Computed values

- Mn2AuS4 (Fd-3m), Bi incorporated on the Au sublattice (BiAu), on 1 of 4 sublattice sites: r2SCAN average DOS within approximately ±0.4 eV of the Fermi level 0.547 states/eV per atom, spin polarization P close to the Fermi level 30.26 %, net spin magnetic moment per cell 28.7 μB, max. atomic spin moment m_s 3.524 μB
- Hf5ZrRu6 (Cmmm), neutral Hf vacancy (VHf) (site 1 of 3), 36 atoms per supercell, pure elements as reference: MACE-MPA-0 (machine-learned potential) formation energy 3.8 eV
- LaHfRh2 (1 1 0) (P4/mmm), film 4.6 angstroms in thickness: r2SCAN electron work function 3.2 eV
- BGe5N8 (P1), far pair: r2SCAN (remark: doubtful: the reference from which the result counts may be unsound) E_int of the pair (< 0 for attraction) -0.270 eV
- TaPt, (110) film, about 9 Å thick ({11-22} on the underlying hexagonal axes): HSE06 electron work function 4.4 eV
- Ru3CoAl4 (I4/mmm), (100) surface, 8.3 Å film: r²SCAN+rVV10 average DOS within approximately ±0.2 eV of the Fermi level 0.764 states/eV per atom
- InGa4P2Sb3 (R3m), neutral P self-interstitial (P(i)), 30 atoms per supercell, pure elements as reference: HSE06 (remark: doubtful: it includes the strain energy of another functional's geometry) formation energy 3.2 eV
- Sr2Pd (I4/mcm), (101) surface, 12.7 Å film: r²SCAN+SOC computed VBM–CBM gap 0.0 eV
- U2SO3Cl4 (R3m): HSE06+D3(BJ) (remark: doubtful) electron effective mass m* 7.90 m₀
- Nb3V3Pt2 (R32): N12 average DOS within approximately ±0.2 eV of the Fermi level 1.522 states/eV per atom
- Pd5Sn (1 0 0) (C2/m), film 12.4 angstroms in thickness: HSE06 average DOS within approximately ±0.2 eV of the Fermi level 0.363 states/eV per atom
- Cd4SSe3 (Pm), neutral Se antisite on the S site (SeS) (site 1 of 2), cell size N_atoms = 32: HSE06 computed width of the largest electronic gap close to E_F 1.616 eV, computed HOMO-LUMO gap 1.616 eV
- Au3SbBi2, (100) thin film, ~14 Å thick ({11-20} of the parent hexagonal lattice): r2SCAN electron work function 4.3 eV
- VW3O8 (Immm): PBEsol average DOS within approximately ±0.4 eV of the Fermi level 0.391 states/eV per atom, spin polarization P close to the Fermi level 2.15 %, max. atomic spin moment m_s 0.852 μB, excess enthalpy over a mechanical mixture of P42/mnm VO2 and P42/mnm WO2 -28.04 meV/atom
- magnesium monosulfide (0 0 1) (P42/mnm), film 10.2 angstroms in thickness: PBEsol valence band maximum below the vacuum level 6.1 eV
- Pd3CuIn2 (P4/mmm): PBEsol atomic volume 16 A^3/atom
- AlB2-type yttrium diboride (P6/mmm), Ba incorporated on the Y sublattice (BaY), on 1 of 8 sublattice sites: SG4 average DOS within approximately ±0.4 eV of the Fermi level 0.428 states/eV per atom
- CaPt2In7 (I4/mmm), neutral In vacancy (VIn) (5-fold site), 30 atoms per supercell, pure elements as reference: r²SCAN+SOC (remark: doubtful: it includes the strain energy of another functional's geometry) formation energy 1.3 eV
- Sn4AsSeS2 (P2/m), I incorporated on the S sublattice (IS) (site 1 of 2), on 1 of 8 sublattice sites: OFR2 average DOS within approximately ±0.4 eV of the Fermi level 0.314 states/eV per atom
- beta′-MoO3 (P21/c), Cd substituting for Mo (4-fold site), 1 in 8: r2SCAN (remark: doubtful: it includes the strain energy of another functional's geometry) substitution energy E_sub 11.3 eV
- Cd3SSeTe (Cc), Br substituting for Te, 1 in 6: MS1 (remark: doubtful: it includes the strain energy of another functional's geometry) substitution energy E_sub 0.4 eV
- HfTa2NbC4 (R3m), Pb incorporated on the Hf sublattice (PbHf), on 1 of 4 sublattice sites: HSE03 average DOS within approximately ±0.4 eV of the Fermi level 0.277 states/eV per atom
- Mg9LaGa3 (P-1): SG4 average DOS within approximately ±0.4 eV of the Fermi level 0.405 states/eV per atom
- Zr2CoPtCu2Al2 (P-4m2): r2SCAN atomic volume 15 A^3/atom